First-principles data

Calculations on Hf on the Ge site in alpha-quartz germanium dioxide (charge +1, spin 1/2, about C1 symmetry, nucleus: Ge with 4 O at 1.72 to 1.74 Å, 4.33 Å from the atom with the most spin) with r2SCAN on HSE06 geometries (remark: the isotropic part lacks core polarization) yield an a_iso(⁷³Ge) of 2.67 MHz and a ⁷³Ge axial hyperfine parameter b (defined by A∥ = a + 2b) of -0.04 MHz.
With HSE06, we obtain for a vacancy of Ge next to interstitial F in diamond-cubic Ge in Fd-3m (at the measured lattice, charge 0, spin 1/2, about Cs symmetry, nucleus: Ge with 4 Ge at 2.45 Å, 4.0 Å from the atom with the most spin) (remark: sensitive to the k-mesh; rough, as it's sensitive to the k-mesh; the isotropic part lacks core polarization) an a_iso(⁷³Ge) of -19.1 MHz and a ⁷³Ge axial hyperfine parameter b (defined by A∥ = a + 2b) of -2.34 MHz.
With HSE06, we obtain for Ge on La's site next to N on O's site in hexagonal La2O3 in P-3m1 (charge +3, spin 1/2, on the O site with 4 La at a mean 2.39 Å, about C1 symmetry, nucleus: Ge with 3 O at 1.75 to 1.77 Å and 1 N at 1.91 Å, part of the defect, 1.91 Å from the atom with the most spin) (remark: the isotropic part lacks core polarization) an a_iso(⁷³Ge) of 17.3 MHz and a ⁷³Ge axial hyperfine parameter b (defined by A∥ = a + 2b) of 0.61 MHz.